According to PET-MAD-S 1.6 (machine-learned potential), cubic Fr2KAlCl6 [Fm-3m] has a polycrystalline P-wave velocity of 3.120 km/s, a transverse wave speed cT in a polycrystalline solid of 1.727 km/s and a Debye temperature ΘD from the average sound velocity of 183.3 K.